{"compound": "HfZr2Rh2CuAl3", "space_group": "Amm2", "method": "r²SCAN", "field gradient Vzz (Hf) [×10²¹ V/m²]": 16.1, "field gradient's asymmetry (Hf)": 0.04, "quadrupole coupling size (Hf) [MHz]": 1310, "highest NQR line (Hf) [MHz]": 281, "field gradient Vzz (Zr) [×10²¹ V/m²]": 5.79, "field gradient's asymmetry (Zr)": 0.07}
{"compound": "AgCl6KTl", "space_group": "C2", "method": "r2SCAN+rVV10", "field gradient Vzz (Ag) [×10²¹ V/m²]": -9.00, "field gradient's asymmetry (Ag)": 0.05}
{"compound": "H8Mg2MnY", "space_group": "P-3m1", "method": "r²SCAN", "field gradient Vzz (Mn) [×10²¹ V/m²]": 1.30, "field gradient's asymmetry (Mn)": 0.00, "quadrupole coupling size (Mn) [MHz]": 10.4, "highest NQR line (Mn) [MHz]": 3.11}
{"compound": "Fe2RaSe4", "space_group": "I4/m", "method": "r2SCAN+rVV10", "field gradient Vzz (Ra) [×10²¹ V/m²]": 11.9, "field gradient's asymmetry (Ra)": 0.00, "field gradient Vzz (Fe) [×10²¹ V/m²]": -2.04, "field gradient's asymmetry (Fe)": 0.00, "field gradient Vzz (Se) [×10²¹ V/m²]": -10.6, "field gradient's asymmetry (Se)": 0.30}
{"compound": "C12H21ClN2O", "space_group": "P-1", "method": "r2SCAN+rVV10", "field gradient Vzz (O) [×10²¹ V/m²]": -12.8, "field gradient's asymmetry (O)": 0.88, "quadrupole coupling size (O) [MHz]": 7.91, "highest NQR line (O) [MHz]": 2.13, "field gradient Vzz (Cl) [×10²¹ V/m²]": 3.55, "field gradient's asymmetry (Cl)": 0.79}
{"compound": "Pb9TiO11", "space_group": "P4", "method": "r2SCAN+rVV10", "field gradient Vzz (Ti) [×10²¹ V/m²]": 4.95, "field gradient's asymmetry (Ti)": 0.00, "quadrupole coupling size (Ti) [MHz]": 29.5, "highest NQR line (Ti) [MHz]": 6.33}
{"compound": "BaCd2O8P2", "space_group": "R-3", "method": "r²SCAN", "field gradient Vzz (Ba) [×10²¹ V/m²]": 0.31, "field gradient's asymmetry (Ba)": 0.00, "quadrupole coupling size (Ba) [MHz]": 1.75, "highest NQR line (Ba) [MHz]": 0.874, "field gradient Vzz (Cd) [×10²¹ V/m²]": 1.59, "field gradient's asymmetry (Cd)": 0.00}
{"compound": "GeO6TeZn", "space_group": "P-31c", "method": "r²SCAN", "field gradient Vzz (Zn) [×10²¹ V/m²]": -0.49, "field gradient's asymmetry (Zn)": 0.00, "quadrupole coupling size (Zn) [MHz]": 1.44, "highest NQR line (Zn) [MHz]": 0.432, "field gradient Vzz (Ge) [×10²¹ V/m²]": 2.32, "field gradient's asymmetry (Ge)": 0.00}
{"compound": "Na2Cu(C5O5)2·6H2O", "space_group": "P-1", "method": "r2SCAN+rVV10", "field gradient Vzz (Na) [×10²¹ V/m²]": 0.66, "field gradient's asymmetry (Na)": 0.35, "quadrupole coupling size (Na) [MHz]": 1.66, "highest NQR line (Na) [MHz]": 0.848, "field gradient Vzz (Cu) [×10²¹ V/m²]": -15.3, "field gradient's asymmetry (Cu)": 0.10}
{"compound": "Li4MnNi3O16P4", "space_group": "Pm", "method": "r2SCAN+U", "field gradient Vzz (Mn) [×10²¹ V/m²]": 3.04, "field gradient's asymmetry (Mn)": 0.30, "quadrupole coupling size (Mn) [MHz]": 24.3, "highest NQR line (Mn) [MHz]": 7.16}
{"compound": "PSc4Se2Te", "space_group": "P2/m", "method": "r²SCAN", "field gradient Vzz (P) [×10²¹ V/m²]": -0.33, "field gradient's asymmetry (P)": 0.31, "field gradient Vzz (Te) [×10²¹ V/m²]": 4.04, "field gradient's asymmetry (Te)": 0.51}
{"compound": "Rb3Te4Tl", "space_group": "Immm", "method": "r2SCAN+rVV10", "field gradient Vzz (Tl) [×10²¹ V/m²]": 33.5, "field gradient's asymmetry (Tl)": 0.04, "field gradient Vzz (Te) [×10²¹ V/m²]": 78.7, "field gradient's asymmetry (Te)": 0.13}